DFT results

Within r2SCAN meta-GGA, migration of the Sc_Ga–V_Ga pair in 3C-GaP (path: the lowest for long-range travel, charge -3) (remark: a rival form or path lies close; not checked against measurements) is found to have a migration barrier at a hydrostatic volumetric strain of -1.5% of 2.122 eV, a migration barrier at a hydrostatic volumetric strain of +1.5% of 2.140 eV, a migration energy at -2% biaxial strain in the (001) plane for the most favorable orientation of 1.989 eV, a migration energy at +2% biaxial strain in the (001) plane for the most favorable orientation of 2.034 eV, a migration energy at -1% strain under uniaxial stress along [110], most favorable orientation of 2.074 eV and a migration energy at +1% strain under uniaxial stress along [110], most favorable orientation of 2.105 eV. Sb_i diffusion in B1 MgO (path: the lowest for long-range travel, charge -1) was studied in r2SCAN meta-GGA (remark: not checked against measurements), where its migration barrier at a hydrostatic volumetric strain of -1.5% equals 0.883 eV, its migration barrier at a hydrostatic volumetric strain of +1.5% equals 0.747 eV, its migration energy at -2% biaxial strain in the (001) plane for the most favorable orientation equals 0.721 eV, its migration energy at -1% strain under uniaxial stress along [110], most favorable orientation equals 0.833 eV and its migration energy at +1% strain under uniaxial stress along [110], most favorable orientation equals 0.728 eV. Within r2SCAN meta-GGA, interstitial vanadium diffusion in argutite (GeO2) (path: the lowest for long-range travel along one line, charge +2) (remark: the supercell may bias an open shell's anisotropy; not checked against measurements) is found to have a migration barrier at a hydrostatic volumetric strain of -1.5% of 1.418 eV, a migration barrier at a hydrostatic volumetric strain of +1.5% of 1.321 eV, a migration energy at -2% biaxial strain in the (001) plane of 1.477 eV, a migration energy at +2% biaxial strain in the (001) plane of 1.340 eV, a migration energy at -1% strain under uniaxial stress along [100], most favorable orientation of 1.458 eV and a migration energy at +1% strain under uniaxial stress along [100], most favorable orientation of 1.436 eV. Within RPBE, migration of the W_Co–V_Co pair in hcp Co (P63/mmc) (path: the lowest for long-range travel) (remark: this method missed its lab check) is found to have a migration barrier at a hydrostatic volumetric strain of -1.5% of 0.832 eV, a migration barrier at a hydrostatic volumetric strain of +1.5% of 0.780 eV, a migration energy at -2% biaxial strain in the (001) plane of 0.844 eV, a migration energy at +2% biaxial strain in the (001) plane of 0.744 eV, a migration energy at -1% strain under uniaxial stress along [100], most favorable orientation of 0.757 eV and a migration energy at +1% strain under uniaxial stress along [100], most favorable orientation of 0.766 eV. Within RPBE, migration of the W_Ni–V_Ni pair in fcc Ni (path: the lowest for long-range travel) (remark: this method missed its lab check) is found to have a migration barrier at a hydrostatic volumetric strain of -1.5% of 1.296 eV, a migration barrier at a hydrostatic volumetric strain of +1.5% of 1.316 eV, a migration energy at -2% biaxial strain in the (111) plane for the most favorable orientation of 1.232 eV, a migration energy at +2% biaxial strain in the (111) plane for the most favorable orientation of 1.268 eV, a migration energy at -1% strain under uniaxial stress along [100], most favorable orientation of 1.261 eV and a migration energy at +1% strain under uniaxial stress along [100], most favorable orientation of 1.228 eV. Within r2SCAN meta-GGA, migration of the Zr_B–V_B pair in zinc-blende BAs (path: the lowest for long-range travel, charge -2) (remark: a rival form or path lies close; not checked against measurements) is found to have a migration barrier at a hydrostatic volumetric strain of -1.5% of 2.832 eV, a migration barrier at a hydrostatic volumetric strain of +1.5% of 2.850 eV, a migration energy at -2% biaxial strain in the (001) plane for the most favorable orientation of 2.542 eV, a migration energy at -1% strain under uniaxial stress along [110], most favorable orientation of 2.806 eV and a migration energy at +1% strain under uniaxial stress along [110], most favorable orientation of 2.741 eV. N_i diffusion in rutile SnO2 (path: the lowest for long-range travel along one line, charge +1) was studied in r2SCAN meta-GGA (remark: a change of spin could lower the barrier; a rival form or path lies close; the supercell may bias an open shell's anisotropy; not checked against measurements), where its migration barrier at a hydrostatic volumetric strain of -1.5% equals 1.265 eV, its migration barrier at a hydrostatic volumetric strain of +1.5% equals 1.383 eV, its migration energy at -2% biaxial strain in the (001) plane equals 1.315 eV, its migration energy at +2% biaxial strain in the (001) plane equals 1.327 eV, its migration energy at -1% strain under uniaxial stress along [100], most favorable orientation equals 1.336 eV and its migration energy at +1% strain under uniaxial stress along [100], most favorable orientation equals 1.337 eV.